When trigonal Ge6SiC (space group P3m1) (-3.6% (0001) biaxial strain, out-of-plane dimension fixed) is calculated with r²SCAN, the calculated band gap Eg is 0.00 eV.

We ran AM05 on orthorhombic lead oxide PbO2 (space group Pnma) ((010) plane strained biaxially by +0.75%) and found that its calculated band gap Eg is 0.00 eV. As measured, unstrained PbO2 (β, P42/mnm) has an optical gap of 1.7 eV.

When triclinic C7H9NO2Se (space group P1) (uniaxial strain ∥ [001]: -1.2%) is calculated with r2SCAN+D3(BJ), the calculated band gap Eg is 4.37 eV.

When triclinic intermetallic Fe4Co6Pd5Pt (space group P-1) is calculated with HSE, the calculated band gap Eg is 0.00 eV.

When LiCa2AgCl6 (space group R3) (at 0.5 GPa) is calculated with N12, the calculated band gap Eg is 4.12 eV.

When rhombohedral zinc indium selenide Zn3In2Se6 (space group R3) (uniaxial strain ∥ [11-20]: +2.25%) is calculated with r²SCAN, the calculated band gap Eg is 1.36 eV.

We ran HSE on monoclinic potassium actinium bismuth telluride K2AcBiTe4 (space group P2/m) and found that its calculated band gap Eg is 2.03 eV.

When orthorhombic intermetallic ScTiCu (space group Cmmm) is calculated with r²SCAN, the calculated band gap Eg is 0.00 eV.

When rhombohedral GeSb2S4 (space group R3m) is calculated with PBEsol0 (remark: doubtful), the calculated band gap Eg is 0.58 eV.

When MoF6 (space group Pnma) (+0.75% uniaxial strain along [001]) is calculated with M05-2X, the calculated band gap Eg is 9.64 eV.

We ran LDA on trigonal Ga3InP2As2 (space group P3m1) and found that its calculated band gap Eg is 0.36 eV.

When triclinic Ga2Cu2STe3 (space group P1) is calculated with GGA-PBEsol, the calculated band gap Eg is 0.40 eV.

When In5Al3P4Sb4 (space group R3m) (on the lattice of In5Al3As4Sb4) is calculated with r²SCAN, the calculated band gap Eg is 0.00 eV.

We ran r²SCAN on tetragonal intermetallic Ti4CoNi8Al3 (space group P4/mmm) (at a pressure of 8 GPa) and found that its calculated band gap Eg is 0.00 eV.

When orthorhombic Au2KPSe4 (space group I222) is calculated with HSEsol, the calculated band gap Eg is 1.73 eV.

When rhombohedral scandium yttrium gallium nitride Sc3Y2Ga2N7 (space group R3m) ((0001) plane strained biaxially by +1.2%) is calculated with EV93, the calculated band gap Eg is 0.63 eV.